Simulation summary

1. trigonal Mg2HgZnSe4 (magnesium mercury zinc selenide) (No. 156): r²SCAN effective mass of electrons 0.13 m₀
2. tetragonal Au2AgPS4 (No. 121): rMGGAC effective mass of electrons 0.19 m₀
3. monoclinic SnCa2GeTe4 (No. 10): LDA effective mass of electrons 0.18 m₀
4. RbLuO2 (P63/mmc): PBEsol (remark: doubtful) effective mass of electrons 0.36 m₀
5. rhombohedral MgSiO3 (No. 155): LDA effective mass of electrons 0.40 m₀
6. cubic Na4Br3F (No. 221): LDA effective mass of electrons 0.35 m₀
7. rhombohedral ZnZrO3 (zinc zirconium oxide) (No. 148): LDA+U effective mass of electrons 2.24 m₀
8. monoclinic InCuSO (No. 12): PBEsol effective mass of electrons 0.28 m₀
9. trigonal Sn2PtSe6 (tin platinum selenide) (No. 162): rVV10 effective mass of electrons 0.09 m₀
10. monoclinic Ga2Cu2SSe3 (No. 5): r²SCAN effective mass of electrons 0.10 m₀
11. trigonal NaTlS (sodium thallium sulfide) (No. 156): HSE06 effective mass of electrons 0.24 m₀
12. trigonal SnGe7Si4 (No. 156): HISS effective mass of electrons 0.11 m₀
13. rock-salt TlCl (Fm-3m): LDA effective mass of electrons 0.29 m₀ [expt.: TlCl (phase not stated): electron mass 0.551 m_e (polaron mass, at 5 K or lower, cyclotron resonance)]
14. Sr2HfS4 (Pbam): r²SCAN effective mass of electrons 0.59 m₀
15. trigonal B6SbP5 (No. 157): r2SCAN+D3(BJ) (remark: doubtful) effective mass of electrons 0.36 m₀
16. Ga2Si2O7 (C2/m): r²SCAN effective mass of electrons 0.40 m₀
17. KLi2Sb (Fm-3m): HSE06 effective mass of electrons 0.44 m₀
18. monoclinic PTaO4 (No. 8): r²SCAN (remark: doubtful) effective mass of electrons 0.70 m₀
19. monoclinic Cu2TlCsBr2Cl2 (No. 5): BEEF-vdW effective mass of electrons 1.34 m₀
20. BaLuO6I (P312): TASK effective mass of electrons 0.88 m₀
21. TiSi2C3 (P3m1): LDA (remark: doubtful) effective mass of electrons 0.95 m₀
22. rhombohedral GeBi2S4 (No. 166): r²SCAN effective mass of electrons 0.24 m₀
23. monoclinic AgBaSi2P3 (No. 11): PBEsol effective mass of electrons 0.40 m₀
24. monoclinic Ba2PbSnO6 (barium lead tin oxide) (No. 12): r²SCAN effective mass of electrons 0.34 m₀